We ran r2SCAN on the point defect P_Se in 2H-WSe2 (2H polytype, at the measured lattice, charge -1) (remark: such values missed their lab check, which had only other elements) and found that its initial-state W 4f core-level binding-energy shift relative to the perfect crystal, averaged over 3 atoms 2.4 Å from the defect center is -0.62 eV, its Se 3d BE(defective) − BE(pristine), initial state only, 2-atom mean for the lower-valued of 2 kinds of site at 3.3 Å from the defect centre is -0.42 eV, its average initial-state Se 3d core-level shift (CLS, binding-energy scale) from pristine bulk for 5 atoms in the shell 3.3 Å from the defect center, higher in value of the shell's 2 environments is -0.38 eV, its initial-state Se 3d core-level binding-energy shift relative to the perfect crystal, averaged over 3 atoms 3.7 Å from the defect center is -0.19 eV, its initial-state W 4f core-level binding-energy shift relative to the perfect crystal, averaged over 2 atoms 4.1 Å from the defect center is -0.35 eV and its initial-state Se 3d core-level binding-energy shift relative to the perfect crystal, averaged over 4 atoms 4.6 Å from the defect center is -0.39 eV.
When C on S's site next to N on S's site in 2H-WS2 (P63/mmc) (2H polytype, at the measured lattice, charge -1) is calculated with r2SCAN (remark: such values missed their lab check, which had only other elements), the initial-state W 4f core-level binding-energy shift relative to the perfect crystal, averaged over 3 atoms 1.9 Å from the defect center is -0.63 eV and the initial-state S 2p core-level binding-energy shift relative to the perfect crystal, averaged over 11 atoms 3.5 Å from the defect center is -0.50 eV.